First-principles data

amorphous InGaZnO4 of low density (5.53 g/cm³), O atom (bonded to 2 In, 1 Ga and 1 Zn; 3.41 Å from the defect) at interstitial H (charge -1; as a hydroxyl; nearest metals Ga at 2.3 Å, Ga at 2.4 Å, Ga at 3.0 Å, Ga at 3.0 Å and Ga at 3.1 Å) by LAK on r²SCAN geometries (remark: such values missed their lab check; a learned potential made the glass; metals trap two of the electrons, and in HSE06 such forms are almost never as stable as charge +1; includes a lasting rearrangement of the glass) -> quadrupole coupling C_Q of ¹⁷O -2.56 MHz